DFT results

α-Al2O3 (space group R-3c), F_i center, direction-averaged, q = +1, n_def = 1e20 cm⁻³, carrier-phonon scattering not included / r²SCAN + T-matrix and Boltzmann transport (remark: this method missed its lab check on dopants that give free carriers; the defect's scattering is probably a little low; may not be converged in the phonon mesh) / phononic thermal conductivity kph at 200 K 47.9 W/mK / phononic thermal conductivity kph at 400 K 22.1 W/mK / phononic thermal conductivity kph at 600 K 15.1 W/mK